Computed values

formula	space group	system	theory	remark	result
ScRhTe	#216	-	DFT-PBEsol	-	lowest zone-center optical phonon frequency (negative if imaginary) 178.5 cm-1
CsScS$_2$	#194	-3% uniaxial strain along [1-100]	DFT-PBEsol	without LO-TO splitting	highest phonon wavenumber at q = 0 (without LO–TO splitting) 365 cm-1